| Crystal | Symmetry | Case | Functional | Remark | Result |
|---|---|---|---|---|---|
| Ba₂CoGa | R3m, no. 160 | cell parameters taken from Ba₂PtGa | WC | doubtful | ⟨vF⟩ 1.846 10⁵ m/s |
| HfNbC₂ | R3̄m, no. 166 | (112̄0) biaxial strain, ε = +3% | DFT (LDA) | - | ⟨vF⟩ 6.144 10⁵ m/s; strain energy 39.39 meV atom⁻¹; mean in-plane stress σ∥ (positive = tensile) 17.53 GPa |
| Au3Zn | Cmmm | on the lattice of Au3Ag | DFT (LDA) | doubtful | ⟨vF⟩ 10.96 10⁵ m/s |
| AgSn₂ | Fm3̄m, no. 225 | (111) biaxial strain, ε = -1.6% | MS-B86bl | doubtful | ⟨vF⟩ 10.59 10⁵ m/s; strain energy 0.222 meV atom⁻¹ |
| TaW2Nb | F-43m | - | vdW-DF | doubtful | ⟨vF⟩ 6.622 10⁵ m/s |
| TaAu | P4/nmm, no. 129 | - | hybrid DFT (HSE06) | - | ⟨vF⟩ 5.537 10⁵ m/s |
| In | Cmcm, no. 63 | - | DFT (LDA) | doubtful | ⟨vF⟩ 13.95 10⁵ m/s |
| Pt₃Rh | Pm3̄m, no. 221 | - | optB86b-vdW | doubtful | ⟨vF⟩ 3.079 10⁵ m/s |
| MoNi | Pmma | - | MVS | doubtful | ⟨vF⟩ 3.337 10⁵ m/s |
| Au₂SbTe | P6̄m2, no. 187 | - | WC | doubtful | ⟨vF⟩ 9.201 10⁵ m/s |
| AgNi₂Ga | P4/mmm, no. 123 | - | LAK | doubtful | ⟨vF⟩ 3.728 10⁵ m/s |
| MgAu₂Sn | P4/mmm, no. 123 | - | PBEsol+SOC | doubtful | ⟨vF⟩ 10.87 10⁵ m/s |
| L12 Pt₃Ag | Pm3̄m, no. 221 | - | DFT (r2SCAN) | doubtful | ⟨vF⟩ 4.140 10⁵ m/s |
| hexagonal close-packed Pt | - | - | DFT (LDA) | - | ⟨vF⟩ 3.512 10⁵ m/s |
| MoAu₂Cu | P4mm, no. 99 | - | MS2 | doubtful | ⟨vF⟩ 4.034 10⁵ m/s |
| VCu | P4/mmm, no. 123 | - | WC | - | ⟨vF⟩ 4.056 10⁵ m/s |
| Zn₂AgGa | P4/mmm, no. 123 | - | DFT-PBEsol | doubtful | ⟨vF⟩ 10.71 10⁵ m/s |
| Zr2CuSn | P4/mmm | on the lattice of Ti2CuSn | HSE12s | doubtful | ⟨vF⟩ 4.375 10⁵ m/s |
| WCu2Ni | Pmmm | - | DFT (LDA) | doubtful | ⟨vF⟩ 3.632 10⁵ m/s |
| ordered In₀.₇₅Ga₀.₂₅ | I4/mmm, no. 139 | - | optB88-vdW | doubtful | ⟨vF⟩ 11.90 10⁵ m/s |
| PtGaAgZn | P4mm, no. 99 | - | DFT-PBEsol | doubtful | ⟨vF⟩ 8.922 10⁵ m/s |
| TaNb₂Al | P4/mmm, no. 123 | - | optB88-vdW | doubtful | ⟨vF⟩ 3.153 10⁵ m/s |
| ScNb₂Si | P4/mmm, no. 123 | cell parameters taken from ScNb₂Al | HISS | doubtful | ⟨vF⟩ 3.691 10⁵ m/s |
| La₃Ge | Pm3̄m, no. 221 | - | DFT (LDA) | doubtful | ⟨vF⟩ 3.523 10⁵ m/s |